First-principles data

crystal  symmetry  case  functional  remark  result
AlN  P63mc  cleavage through a sheet of Si on N sites in the (10-10) plane, wurtzite structure, 1.62 Si per nm² or 1 per 4 primitive cells of the plane, neutral cell, cut between atomic planes 1.79 Å apart, with Al and N outermost on both sides, with Si in the crystal before cleaving  r2SCAN  -  Si Bader charge -2.15 e; d_min(Si-Al) 2.226 Å; Si magnetic moment 0.23 μ_B; length increase ΔL perpendicular to the sheet 0.17 Å
Si(111), with one F on each top Si atom  -  surface Si atom (bonded to 3 Si, and to Cl of the adsorbate; 1.6 Å below the adsorbate-free surface's top heavy atom) beside reacted AlMe2Cl (turned into C2H6AlClF (with F from the slab, on Si)), coverage 0.87 per nm²  r2SCAN on r2SCAN+rVV10 geometries  an idealized termination; other products may be lower  net Bader charge of the silicon atom in the ground state 0.44 e; Q_Bader of Si (final state, incl. core-hole charge) -0.64 e
Si on Hf's site in amorphous Hf41Si11N48  -  mean over sites  r2SCAN  a learned potential made the glass  net Bader charge of Si 2.19 e; atomic volume of Si from Bader analysis 8.1 Å3; μ(Si) 0 μ_B; minimum interatomic distance to Si 1.76 Å
hydroxylated rutile SnO2(110), with 4.7 terminal OH and 4.7 bridging OH per nm²  -  Si atom (in Cl5Si2; bonded to 3 Cl and Si) of the adsorbed product of the step O-H* + Si2Cl6 → O-Si(SiCl3)Cl2* + HCl (SiCl3 = trichlorosilyl), coverage 0.78 per nm²  r2SCAN on r2SCAN+rVV10 geometries  the product may have lower forms  net Bader charge of the silicon atom in the ground state 2.05 e; Q_Bader of Si (final state, incl. core-hole charge) 1.36 e; adsorbate Bader electron gain in the core-hole state (overstates charge transfer) 0.10
4H-carborundum  -  O_C–Sc_Si, 4H polytype, charge -1, on the C site with 4 Si at 1.88 to 1.90 Å and the Si site with 4 C at 1.88 to 1.89 Å, atom: Si with 1 O at 1.67 Å and 3 C at 1.84 to 1.89 Å, 1.7 Å from the defect  r2SCAN  -  net Bader charge on Si in the ground state 2.84 e; change in Si Bader charge relative to the perfect crystal 0.10 e